crystal, symmetry, theory, exciton radius in the hydrogenic Wannier-Mott model [Å], excitonic binding energy EB from the Mott–Wannier model [eV]
wurtzite-stannite copper cadmium germanium sulfide, Pmn21, the Wannier-Mott model (on r²SCAN's masses and permittivity), 36.3, 0.025